DFT results

At the r²SCAN+rVV10 level, a surface Al atom (bonded to 9 Al, and to Ga of the adsorbate; level with the adsorbate-free surface's top heavy atom; one of 3 alike) beside the adsorbed product of the step GaMe3 → GaMe2* + Me* on bare Al(111) (coverage 0.91 per nm²) (remark: the product may have lower forms) shows a d_min(Al–Al) of 2.78 angstrom, a maximum bond distance r_max(Al–Al) of 2.89 angstrom and an Al–Ga bond length to the adsorbate of 2.81 angstrom.